First-principles data

crystal	symmetry	theory	remark	formation energy [eV/atom]
Zr$_2$SC MAX phase	P6$_3$/mmc	DFT (LDA)	doubtful: it includes the strain energy of another functional's geometry	-1.6
PbSnF$_4$	R$\bar{3}$m	DFT-PBE	doubtful: it includes the strain energy of another functional's geometry	-2.3